Computed values

At the r2SCAN with HSE06 band edges level, interstitial O in Mg2B2O5 in P-1 (in the growth that favours it most) shows a formation energy at the VBM for charge state +1 of 2.26 eV, a formation energy at the VBM for charge state 0 of 3.11 eV, a formation energy at the VBM for charge state -1 of 4.86 eV and a formation energy at the VBM for charge state -2 of 7.96 eV.